Computed values

transition-state theory on HSE06-D3(BJ)//r²SCAN+rVV10 gives the reaction Ge2H6(g) → GeH3* + GeH3* (dissociative adsorption) at the two atoms of one dimer (bare Ge and bare Ge) on H-precovered Si0.5Ge0.5(001)-(2×1), reaction site excepted, under −2.0% epitaxial strain to match Si (in-plane supercell area 2.36 nm²) (remark: r2SCAN+rVV10 missed its lab check on barriers; one random arrangement of the alloy) a log₁₀ of the first-order rate constant for reaction from the adsorbed state, in s⁻¹, at 800 °C of 7.6 and a log₁₀ of the first-order rate constant for reaction from the adsorbed state, in s⁻¹, at 1000 °C of 8.3.

transition-state theory on HSE06-D3(BJ)//r²SCAN+rVV10 with a CCSD(T) cluster correction gives the etch step (*Si)GeCl3 + Cl(g) → *Si• + GeCl4(g) (Cl• breaking the last Ge-Si back bond, from the Ge side; once the site has reacted with 2 Cl2; Ge in place of the reacting Si atom) on Cl-terminated Si(100)-(2×1), one Cl per dimer atom (1.18 nm² slab cell) (remark: this method missed its lab check on barriers; a lower path may exist; includes the strain of a crowded layer; semilocal DFT tends to lower or remove radicals' barriers) a log10 of the first-order rate constant in s⁻¹ for reaction of the adsorbed reactant at 25 °C of 2.7.